Computed values

low-density amorphous InGaZnO4 (mass density 4.75 g/cm³) containing an H_i defect, 168-atom sample no. 4
functional: HISS + transition-state theory with r²SCAN prefactors
remark: a learned potential made the glass; the activation energy is too high, to judge by measurements
log10 of the defect's diffusivity in cm²/s (charge +1, at 100 °C): -17.0
log10 of the defect's diffusivity in cm²/s (charge +1, at 200 °C): -13.8
log10 of the defect's diffusivity in cm²/s (charge +1, at 300 °C): -11.8
log10 of the defect's diffusivity in cm²/s (charge +1, at 400 °C): -10.5